Computed values

PBEsol run on Ge2NbTi2 in P4/mbm finished: N(E) within ~0.2 eV of EF = 0.490 states/eV per atom, shear modulus (VRH average) = 98.39 GPa, VRH Young's modulus = 244.8 GPa, single-crystal elastic constant C11 = 306.7 GPa, single-crystal elastic constant C12 = 114.5 GPa, single-crystal elastic constant C13 = 97.12 GPa
N12 run on Au2Mg3Zn4 in C2/m, (010) surface plane, 4.3 Å film finished: N(E) within ~0.2 eV of EF = 0.472 states/eV per atom
HSE06 run on Bi2GaIn6 in C2/m finished: N(E) within ~0.2 eV of EF = 0.367 states/eV per atom
HSE12 run on Al5Fe4Ir, (110)-oriented film, about 8 Å thick finished: N(E) within ~0.2 eV of EF = 0.118 states/eV per atom, spin polarization near EF = 45.16 %, maximum spin magnetic moment on a single atom = 3.083 μB
LDA run on Co4Pd3 in Immm, (100) surface plane, 6.5 Å film finished: N(E) within ~0.2 eV of EF = 0.974 states/eV per atom, spin polarization near EF = -59.92 %, maximum spin magnetic moment on a single atom = 1.995 μB
LDA run on Ca2MgPd2 in Immm, (100) surface plane, 10.8 Å film finished: N(E) within ~0.2 eV of EF = 0.485 states/eV per atom
rMGGAC run on AlCr in P4/nmm, (101) surface plane, 10.6 Å film finished: N(E) within ~0.2 eV of EF = 0.557 states/eV per atom
PBEsol run on Ca3Sr4 in I4/mmm finished: N(E) within ~0.2 eV of EF = 1.341 states/eV per atom, shear modulus (VRH average) = 6.35 GPa, VRH Young's modulus = 16.54 GPa, single-crystal elastic constant C11 = 15.37 GPa, single-crystal elastic constant C12 = 13.80 GPa, single-crystal elastic constant C13 = 12.72 GPa
HSE06 run on Fe, (0001)-oriented film, about 8 Å thick, with In for the outermost Fe finished: N(E) within ~0.2 eV of EF = 0.323 states/eV per atom, spin polarization near EF = -25.08 %, maximum spin magnetic moment on a single atom = 2.853 μB
HSE03 run on Cu2GePd6 in P-62m, (10-10) surface plane, 12.5 Å film finished: N(E) within ~0.2 eV of EF = 0.291 states/eV per atom
PBEsol run on MnIr3 in Pm-3m finished: N(E) within ~0.2 eV of EF = 0.886 states/eV per atom, Fermi velocity averaged over the Fermi surface = 4.528 10⁵ m/s, spin polarization near EF = 44.37 %, maximum spin magnetic moment on a single atom = 2.327 μB
vdW-DF3-opt1 run on AlInTe3 in R3m, two-dimensional (2D) nanosheet, 2 layers finished: N(E) within ~0.2 eV of EF = 0.355 states/eV per atom